Q: What does r2SCAN with a full core hole give for an O atom (neighbours Ga at 1.90 Å (which has 4 O), Ga at 1.90 Å (4 O), Ga at 1.98 Å (4 O)) in amorphous InGaZnO4 (cooled at 3 K/ps) (defect-free, quenched sample 3, 1 eV broadening, energy scale calibrated to ZnO's measured peak) (remark: such values missed their lab check; a learned potential made the glass)?
A: The onset of the O K-edge absorption (where the cross-section reaches 0.25 Mb) is 532.79 eV, the centroid of the O K-edge absorption (over 528 to 548 eV) is 538.51 eV, the peak energy of the O K-edge absorption (1st of 2 peaks) is 535.0 eV and the peak energy of the O K-edge absorption (2nd of 2 peaks) is 536.7 eV.

Q: What does DFT (r2SCAN) give for a substitutional Bi impurity at the Si site (Bi_Si) in quartz (silicon(IV) oxide) (P3₂21)?
A: The distance from the Bi atom to its nearest neighbour, O (charge 0) is 2.07 Å, the displacement of the Bi atom from the lattice site (charge 0) is 0.38 Å, the distance from the Bi atom to its nearest neighbour, O (charge -1) is 2.13 Å, the displacement of the Bi atom from the lattice site (charge -1) is 0.76 Å, the distance from the Bi atom to its nearest neighbour, O (charge -3) is 2.19 Å and the displacement of the Bi atom from the lattice site (charge -3) is 0.83 Å.